chalcopyrite CdSnAs2, Zr substitutional on Sn (ZrSn), 1 of 8 replaced by r2SCAN meta-GGA => unit cell dimension a 6.144 Å, lattice constant c 12.03 Å, ⟨dNN⟩ (dopant site, 4-fold coordination) 2.607 Å, ΔV_atom/V_atom -0.100 %
Na3Cu3P2Se8 (P1) by PET-OMat-S+D3(BJ) (machine-learned potential) => highest Γ-point phonon frequency of the simulation cell 403.1 cm-1
monoclinic WMoS2Te2 (P2_1/m), I substitutional on S (IS) (next to 3 W), 1 of 8 replaced by optPBE-vdW => mean density of states in a window of roughly ±0.4 eV centred on EF 0.386 states/eV per atom
monoclinic intermetallic Pd8InAl2(1 0 0) surface (C2/m), slab thickness = 19.3 Å by HSE12 => calculated Eg 0.00 eV
tetragonal scandium aluminum nitride ScAlN2 (P4mm), neutral Al-on-Sc antisite defect (AlSc) (site 1 of 3), 48 atoms per supercell by BEEF-vdW => calculated largest energy gap near the Fermi level 0.421 eV, calculated HOMO-LUMO gap 0.421 eV
orthorhombic intermetallic Sc4AgAl3 (Pmmm), neutral Sc vacancy (VSc) (next to 2 Ag and 6 Al), 32-atom supercell, referenced to the pure elements by MACE-MPA-0 (machine-learned potential) => ΔEf 1.63 eV
tetragonal PH4I (P4/nmm), two-dimensional structure, 2-layer slab by HSE06+D3 => calculated Eg 4.21 eV
monoclinic strontium magnesium iodide SrMg2I6 (C2/m), two-dimensional structure, 1 layer thick by r²SCAN+D3(BJ) => cleavage energy 0.16 J m-2
monoclinic tin germanide SnGe11 (Cm) by GFN1-xTB (tight binding) => mean density of states in a window of roughly ±0.4 eV centred on EF 0.071 states/eV per atom
tetragonal Au8SiGeO8 (P-4) by DFT (PBEsol) => calculated Eg 0.35 eV
wolframite-type ScTaO4, Ru substitutional on Sc (RuSc), 1 of 4 replaced by DD-PBE0 => calculated largest energy gap near the Fermi level 2.639 eV, calculated HOMO-LUMO gap 2.639 eV, total spin moment per cell 1 μB, maximum site-projected spin moment 0.722 μB
trigonal thallium nickel gallium fluoride TlNiGaF6 (P312), neutral O at an interstitial site (O_i), 27 atoms per supercell by BEEF-vdW => total spin moment per cell 5.996 μB, maximum site-projected spin moment 1.695 μB
BaMgAuZn (R3m), neutral Mg vacancy, 32-atom cell, from the pure elements by r2SCAN meta-GGA => ΔEf 1.03 eV
hexagonal intermetallic Pt3Sn(0001) surface (P6_3/mmc), slab thickness = 6.9 Å by r2SCAN meta-GGA => average distance from each atom to its closest neighbor 2.812 Å, slab thickness between the outermost nuclei 4.777 Å, shortest interatomic distance d_min 2.799 Å
tetragonal intermetallic V4Pt5Au(1 1 0) surface (P4/mmm), slab thickness = 3.8 Å by r2SCAN meta-GGA => average distance from each atom to its closest neighbor 2.542 Å, slab thickness between the outermost nuclei 2.072 Å, shortest interatomic distance d_min 2.445 Å
intermetallic TiV6Mo5, (010) surface slab, slab thickness ca. 13 Å, Miller indices {110} in the underlying cubic lattice, W substitution at the outermost V positions by r2SCAN meta-GGA => mean density of states in a window of roughly ±0.2 eV centred on EF 0.868 states/eV per atom
monoclinic hafnium zirconium niobium nitride Hf2Zr2Nb3N7(1 0 0) surface (C2/m), slab thickness = 9.9 Å by TM (remark: doubtful) => mean density of states in a window of roughly ±0.2 eV centred on EF 0.467 states/eV per atom
CaAuZnGa2 (Imm2), neutral Ca-on-Ga antisite (4-fold site), 25-atom cell by HSE06 hybrid DFT => mean density of states in a window of roughly ±0.4 eV centred on EF 0.334 states/eV per atom
rhombohedral magnesium lanthanum manganese oxide MgLa2MnO6(11-20) surface (R-3), slab thickness = 11.0 Å by r²SCAN+rVV10 => valence band maximum below the vacuum level 6.02 eV
tetragonal intermetallic MgSc2Fe(1 1 0) surface (P4/mmm), slab thickness = 11.0 Å by HSE06 hybrid DFT => calculated Eg 0.00 eV
orthorhombic magnesium rhodium silicide MgRh2Si (Cmcm), neutral Si vacancy (VSi), 24 atoms per supercell by r²SCAN+SOC => mean density of states in a window of roughly ±0.4 eV centred on EF 0.560 states/eV per atom
2H-WTe2 (P6_3/mmc), Ti substitutional on W (TiW), Ti doping level: 12.5% by rVV10 (remark: doubtful: the cell isn't fully relaxed) => total spin moment per cell 0.724 μB, maximum site-projected spin moment 0.124 μB
monoclinic NaTmS2O8(0 1 0) surface (P2_1/m), slab thickness = 6.9 Å by HISS => valence band maximum below the vacuum level 9.46 eV
tetragonal intermetallic HfTiCu (P4/mmm) by DFT (PBEsol) => V/N 16.5 Å3/atom
monoclinic tungsten titanium chromium carbide WTi8CrC10 (C2/m), neutral Ti vacancy (VTi) (site 2 of 4), 40-atom supercell, referenced to the pure elements by r²SCAN+rVV10 (remark: doubtful: it includes the strain energy of another functional's geometry) => ΔEf 9.30 eV
Sr4Al3In (Pm) by r²SCAN+D4 => ΔHf -0.26 eV per atom
trigonal manganese nitride Mn2N (P-31m), C substitutional on N (CN) (site 1 of 2), 1 of 9 replaced by DFT (PBEsol) => ΔE_sub 0.77 eV
Y2GaSi2 (Immm), (100) surface, 4.0 Å film by SCAN+rVV10 (remark: doubtful: it includes the strain energy of another functional's geometry) => surface energy 1.39 J m-2
monoclinic intermetallic Zr7TaHg8 (C2/m), large pair separation by r2SCAN meta-GGA => mean density of states in a window of roughly ±0.4 eV centred on EF 0.844 states/eV per atom
rhombohedral palladium nickel fluoride PdNiF2(11-20) surface (R-3m), slab thickness = 5.7 Å by DFT (PBEsol) => E_vac − EF 4.42 eV
tetragonal intermetallic Ti5RhPd4 (P4/mmm), vanadium substitutional on Ti (site 1 of 3), 1 of 20 replaced by r2SCAN meta-GGA (remark: doubtful) => spin polarization near the Fermi level 2.80 %, total spin moment per cell 1.668 μB
orthorhombic indium gallium phosphide InGa5P6 (Pmm2), neutral P vacancy (VP) (site 1 of 4), 24-atom supercell, referenced to the pure elements by PET-OMat-S (machine-learned potential) => ΔEf 3.16 eV